First-principles data

According to r2SCAN+rVV10, the etch step CF3I(g) → CF2 (near the surface, with no covalent bond to it) + F (on 1 Si) + I (on 1 C and 1 Si) (CF3I breaking its C-I bond) on bare 4H-SiC(11-20) surface (1.07 nm² cell) has a Bader charge of the reacting Si atom at the transition state of 2.77 e and a Bader charge of the reacting I atom at the transition state of 0.12 e.